Simulation summary

| compound | space group | case | functional | result |
|---|---|---|---|---|
| hexagonal GaNi2Y | P6_3/mmc, no. 194 | -4.5% (0001) biaxial strain | r2SCAN | strain normal to the (0001) plane 4.670 % |
| rhombohedral Mo12NbTa | R-3, no. 148 | +0.75% (0001) biaxial strain | PBEsol | volume 15.7 Å³/atom |
| monoclinic Bi3La6PTe2 | C2/m, no. 12 | in the unit cell of La6Bi3PSe2 | PBEsol | density of states within about 0.4 eV of the Fermi level 0.365 states/eV per atom |
| cubic SnPt4U | F-43m, no. 216 | - | r2SCAN | density of states within about 0.2 eV of the Fermi level 1.121 states/eV per atom; spin polarisation near the Fermi level 81.56 %; largest spin moment on one atom 2.236 μB |
| hexagonal GaAgTi | P6_3/mmc, no. 194 | - | MS-B86bl | volume 16.3 Å³/atom |
| tetragonal Pb4CdSe5 | I4/mmm, no. 139 | - | DD-PBE0 | calculated band gap 0.58 eV |
| tetragonal BaLaO2Br | I4mm, no. 107 | - | PBEsol | volume 23.2 Å³/atom |
| hexagonal AlIrSc | P-62m, no. 189 | - | LDA | formation energy -0.95 eV/atom |
| orthorhombic Cd3Mg2SeSTe3 | C222_1, no. 20 | - | TASK | electron effective mass 0.25 m_e |
| Ba2PrRuO6 | I4/mmm | - | PBEsol | magnetic moment 0.28 μB/atom |
| orthorhombic AuCu5Co4Hf6 | Amm2, no. 38 | 8 GPa | HSE06 | volume 15.0 Å³/atom |
| orthorhombic AuNaSe | Cmcm, no. 63 | - | BEEF-vdW | bulk modulus 19 GPa |